Computed values

| Formula | Space group | System | Method | Result |
|---|---|---|---|---|
| Nb3 Ru1 | Pm-3n | - | optB88-vdW | D(E) averaged from about 0.2 eV below to about 0.2 eV above EF 0.758 states/eV per atom |
| B1 YN | - | under uniaxial strain of +1% in the [001] direction | PET-OMAD-S (machine-learned potential) | E(ε) − E(0) 1.272 meV per atom; uniaxial tensile stress (negative in compression) 2.814 GPa |